compound & space group & system & expt. & method & remark & result \\
\hline
hexagonal S1 Se1 Sn1 & #186 & 2D sheet, 4 layers & - & LDA & doubtful & electron affinity 6.50 eV \\
awaruite (Ni$_3$Fe) & - & (111) slab, 10.2 Å film & - & LDA & doubtful: it includes the strain energy of another functional's geometry & surface energy 2.57 J/m2 \\
orthorhombic Mo1 Ta1 & #65 & (100) slab, 11.2 Å film & - & GGA-PBE & doubtful: it includes the strain energy of another functional's geometry & surface energy 3.24 J/m2 \\
monoclinic Hf1 Ta1 Te4 & #10 & point defect Sb$_\text{Te}$ (next to 2 Hf and 1 Ta), 1 in 16 & - & r2SCAN+D3(BJ) & - & lattice constant a 6.631 Å; lattice constant b 3.816 Å; lattice constant c 6.760 Å; mean distance from the doped site to its 3 nearest neighbours 2.829 Å; change in volume per atom -0.436 % \\
rhombohedral In3 Te4 & #166 & neutral point defect v$_\text{Te}$ (6-fold site), 28-atom cell & - & PBE+D3(BJ) & - & mean outward shift of the defect site's first shell of neighbours 0.100 Å; largest shift of a host atom 0.238 Å \\
β-tin Si & #141 & (001) slab, 7.9 Å film & Si (Fd-3m): surface energy = 1.23 J/m² ({111} implied) & WC & doubtful: it includes the strain energy of another functional's geometry & surface energy 1.05 J/m2 \\
trigonal Hf1 Te2 & #164 & neutral point defect Li$_\text{i}$, under +1.2% of biaxial strain in the (0001) plane, 27-atom cell & - & vdW-DF2 & - & density of states within about 0.4 eV of the Fermi level 0.278 states/eV per atom \\
trigonal Ga1 In1 N4 Sc2 & #156 & neutral point defect v$_\text{Sc}$ (site 2 of 2), 32-atom cell & - & r²SCAN & - & mean outward shift of the defect site's first shell of neighbours 0.198 Å; largest shift of a host atom 0.368 Å \\
orthorhombic Hf1 O4 Zr1 & #59 & (100) slab, 7.1 Å film & - & WC & - & electron affinity 2.17 eV \\
monoclinic Ge1 N2 O1 Si1 & #4 & point defect Ga$_\text{Si}$, 1 in 6 & - & LDA & doubtful: it includes the strain energy of another functional's geometry & substitution energy 4.37 eV \\
tetragonal As1 Cu1 Si1 Zr1 & #129 & (100) slab, 7.3 Å film & - & GGA-PBEsol & - & density of states within about 0.2 eV of the Fermi level 0.528 states/eV per atom \\
monoclinic Ni4 Pt3 & #12 & - & - & r²SCAN & - & net moment 0.63 μB/atom \\
triclinic C2 Ge1 Si9 & #1 & neutral point defect v$_\text{C}$ (site 1 of 2), 24-atom cell & - & r²SCAN & - & density of states within about 0.4 eV of the Fermi level 0.124 states/eV per atom \\
tetragonal Ge & #141 & neutral point defect v$_\text{Ge}$, under +1% of biaxial strain in the (001) plane, 32-atom cell & - & GGA-PBEsol & - & mean outward shift of the defect site's first shell of neighbours -0.368 Å; largest shift of a host atom 0.374 Å \\
cubic BaTiO$_3$ & #221 & neutral point defect v$_\text{Ti}$, 35-atom cell & - & GGA-PBEsol & - & largest spin moment on one atom 0.213 μB \\
tetragonal B1 Ni2 & #140 & point defect Ga$_\text{B}$, 25% Ga & - & LDA & - & density of states within about 0.4 eV of the Fermi level 0.707 states/eV per atom \\
rhombohedral Si2 Ta1 Ti1 & #166 & (11-20) slab, 3.6 Å film & - & r²SCAN & - & work function 4.50 eV \\
rutile VO2 & P42/mnm & - & - & revPBE & - & net moment 0.33 μB/atom \\
trigonal Mo2 W1 & #164 & - & - & GGA-PBE & - & density of states within about 0.2 eV of the Fermi level 0.557 states/eV per atom; mean Fermi velocity 7.469 10⁵ m/s \\
tetragonal Ag1 Cu1 In4 & #97 & (100) slab, 6.9 Å film & - & r²SCAN & - & work function 4.15 eV \\
tetragonal Al4 As5 Ga1 & #82 & (100) slab, 13.5 Å film & - & PBE+D3 & - & ionization energy 4.92 eV \\
body-centered cubic W & - & - & band gap = 0 eV (a metal, no gap) & RPBE & - & calculated band gap 0.00 eV \\
orthorhombic Cl4 Cr3 In1 O4 & #42 & - & - & PBE+U & - & calculated band gap 1.84 eV \\
beta1-Cu$_3$Al & #225 & neutral point defect v$_\text{Cu}$ (next to 4 Al and 4 Cu), 32-atom cell, Al-rich & - & GGA-PBEsol & doubtful: it includes the strain energy of another functional's geometry & defect formation energy 0.68 eV \\